Ti4W2C3S3 in C2/c, #15 by r²SCAN → DOS at the Fermi level (SOC included) 0.34 per eV per atom, cohesive energy with SOC 6.45 eV atom⁻¹
NdAuPb in P63/mmc, #194 by r²SCAN → 450 nm reflectance 47 %, 550 nm reflectance 48 %, 633 nm reflectance 54 %, 650 nm reflectance 55 %
Cs2RbMgCl5 in Immm, #71 by r²SCAN + spin-orbit coupling → valence-band spin-splitting energy 0.00 meV, linear-in-k valence-band spin-splitting parameter 0.00 eV Å, spin-orbit-induced spin splitting in the conduction band 0.00 meV, conduction-band spin-splitting constant α 0.00 eV Å
Ba2NbOS3 in Immm, #71 by r²SCAN → B0 74 GPa